First-principles data

1. lanthanum copper tin sulfide La3CuSnS7 [P6_3]: r²SCAN energy above hull 0.0 meV/atom, cohesive energy 5.09 eV/atom, density 4.82 g/cm³, formation energy with spin-orbit coupling -1.791 eV/atom; vs experiment: density = 4.922 g/cm³ (hexagonal, calculated from X-ray cell)
2. YSr2SbO6 [P2_1/c], hole carriers: HSE06 + SOC (remark: The holes are so heavy that they may hop rather than move in bands, which the calculation assumes) Seebeck coefficient at 900 K (doping 1e+18 per cm³) 906 μV/K, Seebeck coefficient at 900 K (doping 1e+19 per cm³) 708 μV/K, Seebeck coefficient at 900 K (doping 1e+20 per cm³) 510 μV/K, Seebeck coefficient at 900 K (doping 1e+21 per cm³) 313 μV/K
3. lanthanum yttrium vanadium oxide La3YV4O16 [C222]: r²SCAN rms displacement at 298 K (V, a) 0.062 Å, rms displacement at 298 K (V, b) 0.078 Å, rms displacement at 298 K (V, c) 0.078 Å, rms displacement at 298 K (O, a) 0.091 Å, rms displacement at 298 K (O, b) 0.109 Å, rms displacement at 298 K (O, c) 0.109 Å
4. strontium magnesium tantalate [P-3m1], negative charge carriers (e⁻): r2SCAN + SOC highest power factor over relaxation time (with a coefficient of at least 100 microvolt per K, 300 K) 4.1 ×10¹⁰ W/(m K² s)
5. diyttrium triselenide [Fddd]: r2SCAN and r2SCAN+rVV10 highest polar longitudinal frequency 250 cm-1
6. strontium magnesium oxide SrMgO2 [Pnma], 600 K: r²SCAN median free path (heat carriers) 8.7 nm, median speed (heat carriers) 3.3 km/s, median lifetime (heat carriers) 2.5 ps
7. barium palladium oxide Ba4PdO6 [R-3c], 300 K: r²SCAN frequency below which heat is carried in 100 nm grains (50%) 61 cm-1, frequency below which heat is carried in 100 nm grains (90%) 201 cm-1
8. barium zirconium fluoride BaZr2F10 [C2/c], negative charge carriers (e⁻): r2SCAN + SOC Seebeck coefficient at 900 K (doping 1e+18 per cm³) -768 μV/K, Seebeck coefficient at 900 K (doping 1e+19 per cm³) -569 μV/K, Seebeck coefficient at 900 K (doping 1e+20 per cm³) -371 μV/K, Seebeck coefficient at 900 K (doping 1e+21 per cm³) -171 μV/K
9. ZnFeRhO4 [Imma], at 300 K: r2SCAN+U median free path (heat carriers) 170 nm, median speed (heat carriers) 3.1 km/s, median lifetime (heat carriers) 45 ps
10. CuZrSiP [P4/nmm]: HSE06 + SOC undoped conductivity over relaxation time (300 K) 240 ×10¹⁸ per Ω m s, undoped conductivity over relaxation time (600 K) 240 ×10¹⁸ per Ω m s, undoped conductivity over relaxation time (900 K) 230 ×10¹⁸ per Ω m s
11. C15 Pd2Ca, Ca 2p3/2 XPS peak: HSE binding energy from the Fermi level 345.34 eV
12. BiAlS3 [P21/c], at 300 K: r2SCAN+rVV10 frequency below which heat is carried in 100 nm grains (50%) 36 cm-1, frequency below which heat is carried in 100 nm grains (90%) 192 cm-1